First-principles data

When Hf3Ni2CuZn3 [P-62m] is calculated with r2SCAN, the resistivity times mean free path along worst axis is 26.3 ×10⁻¹⁶ Ω m².

When HfTiSb [P4/nmm, no. 129] is calculated with r2SCAN, the resistivity times mean free path along worst axis is 32.1 ×10⁻¹⁶ Ω m².